DFT results

At the RPBE + dilute-defect thermodynamics level, a W-on-Al antisite (WAl) in Al₅W (space group P6₃22) (site of multiplicity 6 and symmetry .2.) (remark: not checked against measurements) shows an effective defect formation energy E_f,eff from the local Arrhenius slope of concentration at 300 °C, stoichiometric compound of 2.00 eV, an effective formation energy at 300 °C with 0.2 at.% excess Al of 3.29 eV and an effective formation energy at 300 °C with 0.2 at.% excess W of 0.34 eV.
At the PBEsol + dilute-defect thermodynamics level, a missing Al atom (VAl) in Al₂Ti (space group Cmmm) (site of multiplicity 2 and symmetry mmm, lowest such form found, with the a axis shorter than b) (remark: the same calculation in r2SCAN missed its lab check on diffusion in compounds) shows an effective defect formation energy E_f,eff from the local Arrhenius slope of concentration at 300 °C, stoichiometric compound of 1.77 eV, an effective formation energy at 300 °C with 0.2 at.% excess Al of 2.14 eV and an effective formation energy at 300 °C with 0.2 at.% excess Ti of 1.39 eV.
At the PBEsol + dilute-defect thermodynamics level, a missing Ca atom (VCa) in Al₄Ca (space group I4/mmm) (remark: the same calculation in r2SCAN missed its lab check on diffusion in compounds) shows an effective defect formation energy E_f,eff from the local Arrhenius slope of concentration at 300 °C, stoichiometric compound of 0.62 eV, an effective formation energy at 300 °C with 0.2 at.% excess Al of 0.21 eV and an effective formation energy at 300 °C with 0.2 at.% excess Ca of 2.67 eV.
According to r2SCAN + dilute-defect thermodynamics, Si on Ti's site in TiSi (space group Pnma) (remark: not checked against measurements; uses lower magnetic states in which it wasn't relaxed) has an effective defect formation energy E_f,eff from the local Arrhenius slope of concentration at 300 °C, stoichiometric compound of 3.70 eV, an effective formation energy at 300 °C with 0.2 at.% excess Si of 0.00 eV and an effective formation energy at 300 °C with 0.2 at.% excess Ti of 7.07 eV.
According to r2SCAN + dilute-defect thermodynamics, interstitial Ti in TiSi2 (space group Cmcm) (in an open site, not as a dumbbell, lowest such form found) (remark: not checked against measurements) has an effective defect formation energy E_f,eff from the local Arrhenius slope of concentration at 300 °C, stoichiometric compound of 5.91 eV, an effective formation energy at 300 °C with 0.2 at.% excess Si of 6.81 eV and an effective formation energy at 300 °C with 0.2 at.% excess Ti of 4.23 eV.
According to r2SCAN + dilute-defect thermodynamics, Ni on Si's site in NiSi2 (space group Fm-3m) (remark: not checked against measurements; which defect holds an off-stoichiometry is unsure) has an effective defect formation energy E_f,eff from the local Arrhenius slope of concentration at 300 °C, stoichiometric compound of 1.33 eV, an effective formation energy at 300 °C with 0.2 at.% excess Ni of -0.02 eV and an effective formation energy at 300 °C with 0.2 at.% excess Si of 2.21 eV.
At the PBEsol + dilute-defect thermodynamics level, a missing Al atom (VAl) in Pt₂Al₃ (space group P-3m1) (site of multiplicity 1 and symmetry -3m.) (remark: the same calculation in r2SCAN missed its lab check on diffusion in compounds) shows an effective defect formation energy E_f,eff from the local Arrhenius slope of concentration at 300 °C, stoichiometric compound of 1.83 eV, an effective formation energy at 300 °C with 0.2 at.% excess Al of 2.50 eV and an effective formation energy at 300 °C with 0.2 at.% excess Pt of 1.02 eV.
According to RPBE + dilute-defect thermodynamics, a missing Os atom (VOs) in Os₂Al₃ (space group I4/mmm) (remark: the same calculation in r2SCAN missed its lab check on diffusion in compounds; uses lower magnetic states in which it wasn't relaxed) has an effective defect formation energy E_f,eff from the local Arrhenius slope of concentration at 300 °C, stoichiometric compound of 1.66 eV, an effective formation energy at 300 °C with 0.2 at.% excess Al of 0.89 eV and an effective formation energy at 300 °C with 0.2 at.% excess Os of 2.43 eV.
At the r2SCAN + dilute-defect thermodynamics level, interstitial Al in Al3Li (space group Pm-3m) (in an open site, not as a dumbbell, lowest such form found) (remark: not checked against measurements) shows an effective defect formation energy E_f,eff from the local Arrhenius slope of concentration at 300 °C, stoichiometric compound of 2.47 eV, an effective formation energy at 300 °C with 0.2 at.% excess Al of 2.44 eV and an effective formation energy at 300 °C with 0.2 at.% excess Li of 2.49 eV.
According to r2SCAN + dilute-defect thermodynamics, a Si interstitial (Siᵢ) in cobalt disilicide (space group Fm-3m) (in an open site, not as a dumbbell, lowest such form found) (remark: not checked against measurements) has an effective defect formation energy E_f,eff from the local Arrhenius slope of concentration at 300 °C, stoichiometric compound of 2.38 eV, an effective formation energy at 300 °C with 0.2 at.% excess Co of 2.69 eV and an effective formation energy at 300 °C with 0.2 at.% excess Si of 2.19 eV.
According to r2SCAN + dilute-defect thermodynamics, a Mo-on-Al antisite (MoAl) in Al₈Mo₃ (space group C2/m) (site of multiplicity 4 and symmetry m, lowest such form found, cell with β = 101°) (remark: not checked against measurements; uses lower magnetic states in which it wasn't relaxed) has an effective defect formation energy E_f,eff from the local Arrhenius slope of concentration at 300 °C, stoichiometric compound of 1.88 eV, an effective formation energy at 300 °C with 0.2 at.% excess Al of 4.02 eV and an effective formation energy at 300 °C with 0.2 at.% excess Mo of -0.01 eV.
According to r2SCAN + dilute-defect thermodynamics, an Al interstitial (Alᵢ) in Ni₂Al₃ (space group P-3m1) (in an open site, not as a dumbbell, lowest such form found) (remark: not checked against measurements) has an effective defect formation energy E_f,eff from the local Arrhenius slope of concentration at 300 °C, stoichiometric compound of 0.59 eV, an effective formation energy at 300 °C with 0.2 at.% excess Al of 0.36 eV and an effective formation energy at 300 °C with 0.2 at.% excess Ni of 0.96 eV.
At the RPBE + dilute-defect thermodynamics level, a missing Si atom (VSi) in calcium disilicide (space group R-3m) (site of multiplicity 6 and symmetry 3m, lowest such form found) (remark: the same calculation in r2SCAN missed its lab check on diffusion in compounds) shows an effective defect formation energy E_f,eff from the local Arrhenius slope of concentration at 300 °C, stoichiometric compound of 0.81 eV, an effective formation energy at 300 °C with 0.2 at.% excess Ca of 0.00 eV and an effective formation energy at 300 °C with 0.2 at.% excess Si of 1.22 eV.
According to r2SCAN + dilute-defect thermodynamics, a missing Au atom (VAu) in AuAl (space group P2₁/m) (site of multiplicity 2 and symmetry m, lowest such form found, cell with β = 92°) (remark: this method missed its lab check on diffusion in compounds) has an effective defect formation energy E_f,eff from the local Arrhenius slope of concentration at 300 °C, stoichiometric compound of 0.75 eV, an effective formation energy at 300 °C with 0.2 at.% excess Al of 0.33 eV and an effective formation energy at 300 °C with 0.2 at.% excess Au of 1.31 eV.
At the PBEsol + dilute-defect thermodynamics level, a Cu-on-Al antisite (CuAl) in CuAl (space group C2/m) (site of multiplicity 4 and symmetry m, lowest such form found, cell with β = 125°) (remark: not checked against measurements) shows an effective defect formation energy E_f,eff from the local Arrhenius slope of concentration at 300 °C, stoichiometric compound of 0.75 eV, an effective formation energy at 300 °C with 0.2 at.% excess Al of 1.34 eV and an effective formation energy at 300 °C with 0.2 at.% excess Cu of 0.35 eV.
At the RPBE + dilute-defect thermodynamics level, Au vacancy in AuAl2 (space group Fm-3m) (remark: the same calculation in r2SCAN missed its lab check on diffusion in compounds) shows an effective defect formation energy E_f,eff from the local Arrhenius slope of concentration at 300 °C, stoichiometric compound of 1.83 eV, an effective formation energy at 300 °C with 0.2 at.% excess Al of 1.05 eV and an effective formation energy at 300 °C with 0.2 at.% excess Au of 2.61 eV.